Calculations on NaLiMgCl4 (space group P2/m) with PBEsol+D3(BJ) (remark: doubtful: it includes the strain energy of another functional's geometry) yield an alloy formation enthalpy from the Cmmm parent compounds Li2MgCl4 and Na2MgCl4 of -1.572 meV per atom.